Simulation summary

a free-standing (010) film of 6 cation layers cut from monoclinic (P21/c) ZrO2, with 1 × (3 O replaced by 2 N) on each face per 27 Å² cell by r2SCAN+rVV10 (remark: not checked against measurements; the k-mesh can miss a band edge) -> EA (bulk band edge, mean of both faces) 1.99 eV
amorphous SiO2 with 4.1 OH per nm², band of the symmetric N-C stretch of CH3 bonded to N (one mode per cell) at the reacting site after the step O-H* + SiMe3(NMe2) → O-SiMe2(NMe2)* + CH4, 1.5 nm² cell by rev-vdW-DF2 (remark: such values missed their lab check in r2SCAN+rVV10; one small patch, and a learned potential made the glass; the product may have lower forms) -> ν̃_harm 912 cm^-1
Ge at the Σ17(410)[001] STGB in fcc Cu, one solute per 0.79 nm² of boundary area by RPBE (remark: only its sign in r2SCAN was checked against measurements) -> Rice-Wang ΔW_sep per solute, no solute migration to a better surface site after cleavage (< 0 embrittling) -0.36 eV
near-interfacial V_O in an amorphous HfO2/Al2O3 bilayer, both layers amorphous, z = 0.1 Å into a-Al2O3 (z = 0 at interface 1), bonding neighbors: 1 Al, 2 Hf by TASK (remark: one site in one model; the glass itself may hold the carrier; the same calculation in HSE06 missed its lab check) -> thermodynamic transition level ε(-1/-2) relative to the valence band maximum of amorphous HfO2 5.17 eV
amorphous Ga-Zn oxide (Ga:Zn = 1:1), O atom (bonded to 4 Zn; 2.55 Å from the defect) at an O vacancy holding one H (charge -1; as H on metal; the missing O was bonded to 2 Ga and 2 Zn; nearest metals Ga at 1.1 Å, Ga at 1.7 Å, Zn at 2.3 Å, Zn at 2.4 Å and Zn at 3.5 Å) by LAK on r2SCAN geometries (remark: such values missed their lab check; a learned potential made the glass; metals trap two of the electrons) -> ¹⁷O C_Q -3.10 MHz
pristine (100) facet of MgO, one impact of a neutral 25 eV Ar atom, normal-incidence trajectory aimed 0.1 Å off the highest atom (O), 0.09 Å from O at the top and 0.10 Å from Mg at depth 2.1 Å below the top, slab at 0 K, at the moment the force on the projectile is greatest by RPBE on r2SCAN geometries (remark: not checked against measurements; one trajectory, not a mean) -> potential energy V (zero for the slab at rest with the projectile far away) 9.63 eV
gaseous WPhCl5, name: pentachloro(phenyl)tungsten by binary-encounter-Bethe (BEB) theory on G0W0 levels//ωB97X-D3(BJ) (remark: not checked against measurements) -> σ_ion (total, electron impact, 70 eV) 36.5 Å², σ_ion (total, electron impact, 100 eV) 35.0 Å², σ_ion (total, electron impact, 200 eV) 27.2 Å², σ_ion (total, electron impact, 500 eV) 15.6 Å², σ_ion (total, electron impact, 1000 eV) 9.40 Å²
OH-terminated Si(111) (one OH per top-layer Si), etch step (*Si)3Si(OH) + H2O(g) → (*Si)2Si(OH)2 + *SiH (H2O breaking the Si-Si back bond), 1.15 nm² supercell by transition-state theory on HSE06-D3(BJ)//r2SCAN+rVV10 with a ωB97M-V cluster correction (remark: r2SCAN+rVV10 missed its lab check on barriers) -> base-10 logarithm of the reaction rate in s⁻¹ per unoccupied site, starting from the gaseous reactant at 1 Torr and 250 °C -10.1, base-10 logarithm of the reaction rate in s⁻¹ per unoccupied site, starting from the gaseous reactant at 1 Torr and 600 °C -5.5, log10(k/s⁻¹) for barrier crossing from the adsorbed state at 25 °C -18.6, log10(k/s⁻¹) for barrier crossing from the adsorbed state at 250 °C -5.3, log10(k/s⁻¹) for barrier crossing from the adsorbed state at 600 °C 1.9
W on Ga's site with added H near the interface of amorphous SiO2 on β-Ga2O3(-201), 2.6 Å into the β-Ga2O3 from interface 1 by DFT-r2SCAN (remark: one site in one model; shallow levels aren't counted; includes a wider rearrangement of the stack; its depth differs with its charge) -> stable charge with the Fermi level at the VBM of β-Ga2O3 4 e, stable defect charge with Fermi energy at the conduction band bottom of β-Ga2O3 1 e
gaseous AlFI, name: fluoroiodoaluminium by binary-encounter-Bethe (BEB) theory on Hartree-Fock orbitals with an ωB97M-V threshold (remark: this method missed its lab check) -> peak total electron-impact ionisation cross-section 8.84 Å²
TaN (Fm-3m, no. 225), freestanding 0.74-nm-diameter nanowire oriented along the [100] direction, wire stoichiometry Ta9N9, 18 atoms in the 1D unit cell, temperature 300 K, axial current flow by DFT-r2SCAN (remark: not checked against measurements) -> ballistic conductance Gb 5.99 G₀, area-specific ballistic conductance G_bal/A 1.07 ×10¹⁵ S/m², ballistic conductance per unit area normalised by its bulk value 0.718, conductivity normalised by its bulk value at the same constant τ 0.587
regular Al-O bond in the near-interface region of Al2O3 on the As-terminated (001) surface of In0.5Ga0.5As, 1.7 Å into the amorphous Al2O3 from interface 1, the upper As-terminated (001) face of In0.5Ga0.5As against Al2O3, total charge 0, reaction: Al-O + H2 → Al-H + H-O by HSE06 + transition-state theory with a kT/h prefactor (remark: one path at one site in one model; may include a change elsewhere in the stack; not checked against measurements) -> log₁₀ of the forward reaction rate (s⁻¹) including zero-point energy at 125 °C 1.5, log₁₀ of the forward reaction rate (s⁻¹) including zero-point energy at 400 °C 6.4, common logarithm of the zero-point-corrected back-reaction rate in s⁻¹ at 125 °C -6.0, common logarithm of the zero-point-corrected back-reaction rate in s⁻¹ at 400 °C 2.0